## rhodium (111) surface, bare before adsorption, with 8.0 × 10¹⁴ I atoms/cm² adsorbed, reaction HI(g) → I(surface) + 1/2 H2(g), 0.75 nm² cell
rev-vdW-DF2//r2SCAN+rVV10 results
remark: r2SCAN+rVV10 missed its lab check; r2SCAN+rVV10's magnetism here may be an artefact
average reaction energy from zero to this coverage: -1.43 eV

## initially bare ZrN(100), after adsorbing 7.2 F per nm², reaction HF(g) → F(surface) + 1/2 H2(g), 0.84 nm² cell
rev-vdW-DF2//r2SCAN+rVV10 results
remark: not checked against measurements
average reaction energy from zero to this coverage: -1.94 eV

## initially bare hexagonal La2O3(0001), after adsorbing 0.8 HBr per nm², reaction HBr(g) → HBr(surface, split or whole), 1.20 nm² cell
HSE06//r2SCAN+rVV10 results
remark: not checked against measurements
average reaction energy from zero to this coverage: -1.89 eV

## hydroxylated monoclinic ZrO2(001), with 7.5 bridging OH per nm², after replacing 1.9 OH per nm² by Br, reaction OH(surface) + 1/2 Br2(g) → Br(surface) + 1/2 O2(g) + 1/2 H2(g), 1.07 nm² cell
r2SCAN+rVV10 results
remark: not checked against measurements
average reaction energy from zero to this coverage: 1.92 eV